Calculated properties

Calculations on monoclinic CdMgTeSe (No. 9) with r2SCAN+rVV10 yield an average second-order on-site IFC of Mg atoms of 89 N/m, an average second-order on-site IFC of Cd atoms of 82 N/m, an average second-order on-site IFC of Te atoms of 104 N/m and an average second-order on-site IFC of Se atoms of 110 N/m.